First-principles data

DFT-r2SCAN predicts that Al2 Ru3 Sc1 (space group Cmmm) has a Fermi-level density of states of 0.83 per eV per atom.

DFT-r2SCAN gives Ag5 Ga4 Zn1 (space group C2/m) a mean Bader charge on silver atoms of -0.12 e, a mean Bader charge on zinc atoms of 0.15 e and a mean Bader charge on gallium atoms of 0.11 e.

DFT-r2SCAN predicts that Mn2 Rh3 V1 (space group Pmmm) has a log-log slope of magnetic moment versus volume of 0.86 and a hydrostatic bulk modulus of 186 GPa.

DFT-r2SCAN gives Ba(N3)Br (space group P21/m) an electron effective mass m<sub>n</sub>* (density of states) of 1.1 mₑ, a CB effective density of states at 300 K of 2.7e+19 cm^-3, an energy distance from the lowest conduction band to the next of 0.36 eV, a hole effective mass of 4.3 mₑ, a valence-band density-of-states effective mass of 7.1 mₑ and an effective density of states at the valence band edge at 300 K of 4.7e+20 cm^-3.

DFT-r2SCAN gives Ta11Nb (space group Cmmm) a lightness in the CIE L*a*b* color space of 68, a CIELAB a* of 12, a colour coordinate b* of -4 and a C* of 13.

DFT-r2SCAN gives Sr2RhTiO6 (space group Fm-3m) a Fermi-level density of states of 0.28 per eV per atom.

DFT-r2SCAN gives Sc4Mg5Ag2 (space group P2/m) a lightness in the CIE L*a*b* color space of 82, a CIELAB a* of 0.00, a colour coordinate b* of 5 and a C* of 5.

r²SCAN+rVV10 predicts that Ca1 Cs2 Eu1 Sb2 (space group P-4m2) has a VBM-referenced center of mass of the occupied Sb 5s partial DOS of -8.75 eV, a 5p orbital population per Sb atom (occupied states) of 4.5 and a VBM-referenced center of mass of the occupied Sb 5p partial DOS of -1.89 eV.

DFT-r2SCAN gives Pd1 Pt1 Sn2 Sr1 (space group P4/nmm) an unscreened Drude plasma energy of 5.10 eV, a smallest principal Drude plasma energy ħω_p of 3.09 eV, a lowest plasmon energy of 11.97 eV, a quasi-static Q<sub>LSPR</sub> (−ε<sub>1</sub>/ε<sub>2</sub>) at 633 nm of 0.83, an α<sub>s</sub> (opaque sample) of 33 % and a fraction of daylight transmitted by a 10-nm-thick film of 41 %.

DFT-r2SCAN predicts that N1 Sr1 (space group C2/m) has an electron effective mass along b of 1.5 mₑ, an electron mass in a direction 20° away from the perpendicular to the b–c plane of 1.9 mₑ and an electron mass 20° off the c-axis of 3.9 mₑ.

r²SCAN+rVV10 predicts that TbH2I (space group R-3m) has an E<sub>form</sub> of -1.08 eV atom⁻¹.

DFT-r2SCAN predicts that Fe1 Ga2 Mn1 (space group P4/mmm) has a shear modulus of 64.5 GPa, a Young's modulus (Y) of 165 GPa, a ν of 0.27, a density ρ of 7.74 g/cm³, a hydrostatic bulk modulus of 122 GPa and an elastic anisotropy (universal index) of 1.2.